According to r²SCAN + Landauer transport, Co substituting for Ni at the Σ9 (221)[1-10] symmetric tilt grain boundary in CsCl-type NiAl (4.06 solute atoms per nm²) (remark: this method missed its lab check on pure metals' clean boundaries; a lower structure may exist; the solute hardly binds there; the solute's site lies off the boundary plane; what a magnetic solute adds depends strongly on the functional; the functionals differ on the solute's moment; may not be converged) has an impurity-induced excess boundary resistance (resistance × area) of 0.050 fΩ m², a specific resistance of 1.16 fΩ m², a mean electron reflectance of 55.2 % and a Landauer G/A of 0.4743 ×10¹⁵ S/m².
According to rev-vdW-DF2//r²SCAN+rVV10, the β-Si₃N₄(101̄0) surface with NH₂ and NH densities of 4.5 and 4.5 per nm², after 3.0 HCl per nm² were adsorbed (periodic surface cell, 1.32 nm² in area) has an E_vac(modified) − E_vac(unmodified), each relative to the potential deep in the slab of 1.40 eV.
According to ωB97M-V/SMD//B3LYP-D4, the aqueous cleavage of the Sc-O bond of Sc(OH)F(H2O)-OSc(OH)2(H2O) (a cluster model of Sc2O3) by H2O2 (keeping its O-O bond) (3 further explicit waters, etchant at 1 mol/L, a path on which the metal first binds the new group) (remark: this method missed its lab check; includes the metal's uptake of water; the metal may hold too few waters; forms with a further bridge, which can be much lower, were left out) has a ΔEel(separated reactants → product complex) of -133.5 kJ/mol.
At the r²SCAN+rVV10//rev-vdW-DF2 level, the reaction 103/5 CuAl(s) + Cu(hfac)(vtms)(g) → 12/5 Cu9Al4(s) + 2/3 Al2O3(s) + 23/12 Al4C3(s) + 2 AlF3(s) + SiC(s) + 13/4 CH4(g) (hfac: hexafluoroacetylacetonate, vtms: vinyltrimethylsilane, SiC5H12) (remark: this method missed its lab check, putting depositions too far uphill) shows a ZPE-uncorrected reaction energy (electronic energies only) of -28.18 eV, a Gibbs reaction energy at 200 °C, all gases at 1 bar each of -28.76 eV, a Gibbs reaction energy at 300 °C, all gases at 1 bar each of -28.81 eV and a Gibbs reaction energy at 400 °C, all gases at 1 bar each of -28.87 eV.
According to DFT (r2SCAN), H interstitial in amorphous In-Ga-Mg-O (In:Ga:Mg = 1:1:1) (mean for O sites in In2Mg1 coordination) (remark: a learned potential made the glass; not checked against measurements) has a relative energy with respect to the average oxygen site, charge +1 of -0.31 eV.
At the B3LYP-D4/C-PCM with no outer waters level, [Mg(C₆H₅O₂)(H₂O)₄]⁺ in aqueous solution (octahedral, singlet, ligand bound by 1 phenolic O and 1 phenolic OH, protonated at coordinated phenolic O; ligand, in any protonation state: catecholate) shows a highest normal-mode frequency (harmonic) of 3840 cm⁻¹.
At the DD-r²SCAN level, a C-on-O substitution neighboring the Cu interstitial in low quartz (SiO₂) (spin state with total moment 1 μB for defect charge 0 and 0 μB for defect charge -1, metastable form of the defect at charge 0) shows a configuration-coordinate difference ΔQ between the q = 0 and q = -1 equilibrium geometries of 8.30 amu^½ Å and a max. atomic displacement, 0/-1 of 0.82 Å.
At the PBEsol ΔSCF on HSE06 geometries level, an As atom (bonded to 3 Ga at 2.37 to 2.46 Å and 1 Mg at 2.50 Å; bonded to the added Mg; 2.2 Å into the GaAs from the interface) at a Ga dangling bond (backed by two As and one O) with Mg in place of the Ga (charge 0; at the interface) in a stack of Al2O3 on Ga-terminated GaAs(001) (remark: atoms' shifts narrowly missed their lab check; one small model of the interface; includes a wider rearrangement of the stack; atoms move off their sites; the defect has rebonded away from its first site) shows an EB(As 3d) − ⟨EB⟩(As 3d inside defect-free GaAs) of -0.62 eV, an As 3d binding energy shift due to initial-state effects, relative to the line averaged over the GaAs interior before the defect is introduced of -0.77 eV and a final-state contribution to the As 3d binding-energy shift relative to the mean line inside defect-free GaAs of 0.15 eV.
According to DFT (r2SCAN), an O atom (bonded to 2 Ga and 2 Zn at 1.88 to 2.17 Å) in a-InGaZnO₄ obtained at a quenching rate of 3 K ps⁻¹ (sample 6, generated by quenching, no defect introduced) (remark: such values missed their lab check; a learned potential made the glass) has a ¹⁷O quadrupole coupling C_Q (eQV_zz/h) of 3.37 MHz and a quadrupolar asymmetry of 0.83.
At the r²SCAN on HSE06 geometries level, an Ir-on-Al substitution in corundum (Al₂O₃) (charge -1, spin 1/2, about C1 symmetry, nucleus: O with 3 Al at 1.83 to 2.00 Å and 1 Ir at 2.08 Å, 2.08 Å from the atom with the most spin) (remark: in a test radical the isotropic part was over 25% off the all-electron value) shows an a_iso(¹⁷O) of -7.90 MHz and an anisotropic ¹⁷O hyperfine coupling constant b (A∥ = a + 2b) of -1.75 MHz.
According to DFT (r2SCAN), an O atom (bonded to 1 In and 2 Ga; 2.78 Å from the defect) at interstitial H (charge -1; as H on metal; nearest metals Ga at 1.7 Å, Zn at 1.9 Å, Zn at 2.6 Å, Ga at 3.1 Å and Ga at 3.3 Å) in amorphous mixed oxide of indium, gallium and zinc in the atomic proportions 1:4:1 (remark: not checked against measurements; a learned potential made the glass; usually not the lowest form at this charge; without the cell's charged background, about 0.2 eV higher per unit of positive charge; with the core hole its sign may differ) has an initial-state ΔBE(O 1s) vs. the O mean in the defect-free film of 0.49 eV and a defect-induced initial-state shift in the O 1s binding energy of the same atom of -0.11 eV.
According to hybrid DFT (HSE06), P on Si's site with added H near the interface of SiO2 on Si0.75Ge0.25(001) strained to Si (within Si₀.₇₅Ge₀.₂₅, 3.5 Å from interface no. 1) (remark: one site in one model; a metastable level; the passivant doesn't stay bonded at the defect; this method missed its lab check) has a +2/+1 trap level above the Si₀.₇₅Ge₀.₂₅ valence band edge of 0.24 eV.
According to r²SCAN on HSE06 geometries, a F-on-C substitution neighboring a vanadium-on-Si substitution in 4H-SiC (4H polytype, charge +3, spin 1/2, on the quasi-cubic site of C and the quasi-cubic site of Si, about C1 symmetry, nucleus: C with 3 Si at 1.86 to 1.92 Å and 1 V at 1.89 Å, 1.89 Å from the atom with the most spin) (remark: in a test radical the isotropic part was over 25% off the all-electron value) has an A_iso(¹³C) of -17.4 MHz and an anisotropic ¹³C HFC A_aniso (A∥ = A_iso + 2A_aniso) of -1.32 MHz.
According to r²SCAN ΔSCF on HSE06 geometries, a Ga atom (bonded to 4 N at 1.84 to 1.97 Å; 1.8 Å from the defect's centre; 1.5 Å into the Al0.25Ga0.75N from the interface at the N face (000-1) of Al0.25Ga0.75N) at an N dangling bond (backed by three Ga) (charge -1; 1.0 Å into the Al0.25Ga0.75N from the interface at the N face (000-1) of Al0.25Ga0.75N) in a stack of Si3N4 on the polar faces of Al0.25Ga0.75N (remark: atoms' shifts narrowly missed their lab check; one small model of the interface) has a Ga 2p CLS vs. the same atom with the defect absent of -0.95 eV.
At the r²SCAN+rVV10 level, the reaction 1/2 F2(g) → F(surface) on F adsorbed on clean Ag(111), coverage 20.8 nm⁻² (periodic surface cell, 0.86 nm² in area) (remark: this method missed its lab check; a rebuilt layer, which a real surface needn't reach) shows a mean reaction energy between zero coverage and this coverage of -2.61 eV and an interval-averaged reaction energy (coverage from 13.9/nm² to the current coverage) of -2.74 eV.
According to ωB97X-D3(BJ), the reactant complex of the gas-phase reaction MoCp2 + Si(OH)(NH2)3 → MoH(OSi(NH2)3)Cp2 (triplet; second reactant: a molecular model of a silanol on nitride; surface modeled: silicon nitride) has a relative entropy at 298 K and 1 bar (vs. separated reactants) of -157.4 J/(mol K), a Hirshfeld charge of the first reactant fragment of 0.04 e and a spin density summed over the first reactant's atoms of 1.98.